First-principles data

crystal & system & theory & remark & result \\
\hline
amorphous In-Ga-Zn oxide (In:Ga:Zn = 2:3:1) & Zn atom (bonded to 4 O at 1.93 to 2.02 Å), defect-free, quenched sample 5 & r2SCAN with semicore states & such values missed their lab check; a learned potential made the glass & ⁶⁷Zn quadrupolar coupling constant C_Q -11.9 MHz \\
amorphous gallium-zinc oxide (1:1 Ga:Zn) & Zn atom (bonded to 3 O; to 4 O without the defect; 2.56 Å from the defect) at an O vacancy holding one H (charge -1; as H on metal; the missing O was bonded to 1 Ga and 3 Zn; nearest metals Ga at 1.8 Å, Zn at 2.6 Å, Zn at 2.6 Å, Zn at 2.7 Å and Ga at 2.8 Å) & HSE06 on r2SCAN geometries & such values missed their lab check; a learned potential made the glass; metals trap two of the electrons; includes a lasting rearrangement of the glass; the sign means little, as η is near 1 & ⁶⁷Zn quadrupolar coupling constant C_Q -19.4 MHz \\
a-InGaZnO (In:Ga:Zn = 5:1:6) & Zn atom (bonded to 4 O; 3.32 Å from the defect) at an O vacancy holding one H (charge -1; as H on metal; the missing O was bonded to 2 In and 2 Zn; nearest metals Zn at 2.0 Å, In at 2.0 Å, Zn at 2.2 Å, In at 2.4 Å and Zn at 3.1 Å) & LAK on r2SCAN geometries & such values missed their lab check; a learned potential made the glass; it may ionize in a larger cell; metals trap two of the electrons, and in HSE06 such forms are almost never as stable as charge +1 & ⁶⁷Zn quadrupolar coupling constant C_Q -11.0 MHz \\
amorphous gallium-zinc oxide (1:2 Ga:Zn) & Zn atom (bonded to 4 O at 2.00 to 2.05 Å), defect-free quenched configuration #7 & r2SCAN with semicore states & such values missed their lab check; a learned potential made the glass & ⁶⁷Zn quadrupolar coupling constant C_Q -19.8 MHz \\
a-InGaZnO (In:Ga:Zn = 1:1:4) & Zn atom (with a share of the trapped electrons; neighbours O at 1.94 and 2.06 Å; nearest metal Zn at 2.50 Å; 1.07 Å from the defect) at an O vacancy with one H 2.9 Å away (charge -1; as H on metal; the missing O was bonded to 4 Zn; the metals nearest to the vacant site are Zn at 1.1 Å, Zn at 1.6 Å, Zn at 2.2 Å, Zn at 3.2 Å and Zn at 3.3 Å) & HSE06 on r2SCAN geometries & such values missed their lab check; a learned potential made the glass; metals trap two of the electrons, and in HSE06 such forms are almost never as stable as charge +1; includes a lasting rearrangement of the glass & ⁶⁷Zn quadrupolar coupling constant C_Q 40.7 MHz; electric-field-gradient (EFG) asymmetry η 0.72 \\
a-InGaZnO (In:Ga:Zn = 1:4:1) & Zn atom (bonded to 4 O; 3.64 Å from the defect) at an O vacancy holding one H (charge +1; as H on metal; the missing O was bonded to 1 In, 1 Ga and 1 Zn; nearest metals Ga at 2.1 Å, Zn at 2.1 Å, In at 2.7 Å, Ga at 2.7 Å and Zn at 3.1 Å) & HSE06 on r2SCAN geometries & such values missed their lab check; a learned potential made the glass & ⁶⁷Zn quadrupolar coupling constant C_Q 22.2 MHz \\
a-InGaZnO (In:Ga:Zn = 1:1:2) & Zn atom (bonded to 4 O; 3.51 Å from the defect) at an O vacancy (charge 0; the missing O was bonded to 1 In, 1 Ga and 2 Zn; nearest metals Ga at 1.6 Å, In at 1.6 Å, Zn at 2.7 Å, Zn at 2.9 Å and Ga at 3.1 Å) & HSE06 on r2SCAN geometries & such values missed their lab check; a learned potential made the glass; the sign means little, as η is near 1 & ⁶⁷Zn quadrupolar coupling constant C_Q 19.1 MHz \\
amorphous Ga-Zn oxide (Ga:Zn = 2:1) & Zn atom (bonded to 4 O; 3.18 Å from the defect) at an O vacancy holding one H (charge +1; as H on metal; the missing O was bonded to 2 Ga and 1 Zn; nearest metals Ga at 2.1 Å, Zn at 2.4 Å, Ga at 2.5 Å, Ga at 2.6 Å and Zn at 3.2 Å) & r²SCAN & such values missed their lab check; a learned potential made the glass & ⁶⁷Zn quadrupolar coupling constant C_Q -15.3 MHz; electric-field-gradient (EFG) asymmetry η 0.41 \\
amorphous indium-zinc oxide (1:3 In:Zn) & Zn atom (bonded to 5 O; 3.96 Å from the defect) at interstitial H (charge +1; as a hydroxyl; nearest metals Zn at 2.4 Å, Zn at 2.4 Å, Zn at 2.5 Å, Zn at 2.5 Å and In at 3.0 Å) & HSE06 on r2SCAN geometries & such values missed their lab check; a learned potential made the glass; includes a lasting rearrangement of the glass & ⁶⁷Zn quadrupolar coupling constant C_Q 28.1 MHz \\
amorphous indium-zinc oxide (2:1 In:Zn) & Zn atom (bonded to 4 O; 3.49 Å from the defect) at an O vacancy (charge +2; the missing O was bonded to 2 In and 1 Zn; nearest metals In at 2.4 Å, Zn at 2.6 Å, In at 2.8 Å, In at 3.0 Å and In at 3.1 Å) & r²SCAN & such values missed their lab check; a learned potential made the glass & ⁶⁷Zn quadrupolar coupling constant C_Q 24.2 MHz; electric-field-gradient (EFG) asymmetry η 0.54 \\
a-InGaZnO (In:Ga:Zn = 5:1:3) & Zn atom (bonded to 4 O; 2.88 Å from the defect) at an O vacancy holding one H (charge -1; as H on metal; the missing O was bonded to 3 In and 1 Zn; nearest metals In at 1.6 Å, In at 2.0 Å, Zn at 2.1 Å, In at 2.7 Å and In at 3.4 Å) & r²SCAN & such values missed their lab check; a learned potential made the glass; it may ionize in a larger cell; metals trap two of the electrons, and in HSE06 such forms are almost never as stable as charge +1; the sign means little, as η is near 1 & ⁶⁷Zn quadrupolar coupling constant C_Q 15.9 MHz; electric-field-gradient (EFG) asymmetry η 0.99 \\
amorphous In-Ga-Zn oxide (In:Ga:Zn = 2:1:3) & Zn atom (bonded to 4 O; 2.85 Å from the defect) at an O vacancy holding two H (charge 0; as two H on metals; the missing O was bonded to 4 In; nearest metals In at 2.2 Å, In at 2.3 Å, In at 2.4 Å, In at 2.8 Å and Zn at 3.0 Å) & HSE06 on r2SCAN geometries & such values missed their lab check; a learned potential made the glass & ⁶⁷Zn quadrupolar coupling constant C_Q 12.9 MHz \\
amorphous In-Zn oxide (In:Zn = 1:1) & Zn atom (bonded to 4 O at 1.92 to 2.06 Å), defect-free, quenched sample 7 & r2SCAN with semicore states & such values missed their lab check; a learned potential made the glass & ⁶⁷Zn quadrupolar coupling constant C_Q 21.8 MHz \\
a-InGaZnO (In:Ga:Zn = 1:3:2) & Zn atom (bonded to 4 O; 3.73 Å from the defect) at interstitial H (charge +1; as a hydroxyl; nearest metals Ga at 2.4 Å, Ga at 2.5 Å, Ga at 2.5 Å, Zn at 2.6 Å and In at 3.1 Å) & LAK on r2SCAN geometries & such values missed their lab check; a learned potential made the glass & ⁶⁷Zn quadrupolar coupling constant C_Q -22.1 MHz \\
amorphous gallium-zinc oxide (1:5 Ga:Zn) & Zn atom (bonded to 4 O at 1.91 to 2.02 Å), defect-free quenched configuration #5 & LAK on r2SCAN geometries & such values missed their lab check; a learned potential made the glass; the sign means little, as η is near 1 & ⁶⁷Zn quadrupolar coupling constant C_Q -22.2 MHz \\
amorphous In-Ga-Zn oxide (In:Ga:Zn = 2:1:2) & Zn atom (bonded to 5 O; 2.84 Å from the defect) at an O vacancy (charge 0; the missing O was bonded to 2 Ga and 1 Zn; nearest metals Ga at 1.3 Å, Zn at 1.9 Å, Ga at 2.7 Å, Zn at 2.8 Å and In at 3.4 Å) & HSE06 on r2SCAN geometries & such values missed their lab check; a learned potential made the glass; includes a lasting rearrangement of the glass & ⁶⁷Zn quadrupolar coupling constant C_Q 23.5 MHz \\
amorphous indium-zinc oxide (1:2 In:Zn) & Zn atom (bonded to 4 O at 1.95 to 2.02 Å), defect-free quenched configuration #6 & LAK on r2SCAN geometries & such values missed their lab check; a learned potential made the glass & ⁶⁷Zn quadrupolar coupling constant C_Q -16.0 MHz \\
amorphous indium-zinc oxide (1:5 In:Zn) & Zn atom (bonded to 3 O; to 4 O without the defect; 1.75 Å from the defect) at an O vacancy (charge 0; the missing O was bonded to 1 In and 3 Zn; nearest metals Zn at 1.7 Å, In at 1.8 Å, Zn at 2.1 Å, Zn at 2.2 Å and Zn at 3.2 Å) & LAK on r2SCAN geometries & such values missed their lab check; a learned potential made the glass; includes a lasting rearrangement of the glass & ⁶⁷Zn quadrupolar coupling constant C_Q -15.4 MHz \\
a-InGaZnO (In:Ga:Zn = 1:3:6) & Zn atom (bonded to 4 O at 1.91 to 2.50 Å), defect-free quenched configuration #6 & r2SCAN with semicore states & such values missed their lab check; a learned potential made the glass & ⁶⁷Zn quadrupolar coupling constant C_Q 37.6 MHz \\
a-InGaZnO (In:Ga:Zn = 1:2:1) & Zn atom (neighbours O at 1.94, 2.03 and 2.05 Å; H at 1.64 Å; nearest metal Ga at 3.15 Å; 1.64 Å from the defect) at interstitial H (charge -1; as H on metal; nearest metals Zn at 1.6 Å, Ga at 1.9 Å, Ga at 3.0 Å, Ga at 3.1 Å and Ga at 3.2 Å) & HSE06 on r2SCAN geometries & such values missed their lab check; a learned potential made the glass; usually not the lowest form at this charge & ⁶⁷Zn quadrupolar coupling constant C_Q 11.5 MHz; electric-field-gradient (EFG) asymmetry η 0.37 \\
amorphous InGaZnO$_{4}$ with a low mass density of 5.24 g cm⁻³ & Zn atom (bonded to 5 O; 3.69 Å from the defect) at an O vacancy holding one H (charge -1; as H on metal; the missing O was bonded to 2 In and 1 Zn; nearest metals In at 1.5 Å, In at 1.8 Å, Zn at 2.1 Å, Ga at 3.3 Å and Zn at 3.5 Å) & r²SCAN & such values missed their lab check; a learned potential made the glass; it may ionize in a larger cell; metals trap two of the electrons, and in HSE06 such forms are almost never as stable as charge +1 & ⁶⁷Zn quadrupolar coupling constant C_Q -27.3 MHz; electric-field-gradient (EFG) asymmetry η 0.33 \\
amorphous In-Ga-Zn oxide (In:Ga:Zn = 3:2:1) & Zn atom (bonded to 4 O; 3.18 Å from the defect) at an O vacancy holding one H (charge +1; as H on metal; the missing O was bonded to 1 In, 1 Ga and 1 Zn; nearest metals Ga at 1.7 Å, In at 2.0 Å, Zn at 3.2 Å, Ga at 3.2 Å and In at 3.7 Å) & r²SCAN & such values missed their lab check; a learned potential made the glass; includes a lasting rearrangement of the glass & ⁶⁷Zn quadrupolar coupling constant C_Q 24.4 MHz; electric-field-gradient (EFG) asymmetry η 0.68 \\
amorphous In-Ga-Zn oxide (In:Ga:Zn = 4:1:1) & Zn atom (bonded to 4 O; to 5 O without the defect; 3.56 Å from the defect) at two interstitial H from a split H2 (charge 0; as one H on metal and a hydroxyl; the metals nearest to either H are In at 1.8 Å, In at 2.6 Å, In at 2.6 Å, In at 2.6 Å and In at 2.7 Å) & r²SCAN & such values missed their lab check; a learned potential made the glass & ⁶⁷Zn quadrupolar coupling constant C_Q 51.3 MHz; electric-field-gradient (EFG) asymmetry η 0.39 \\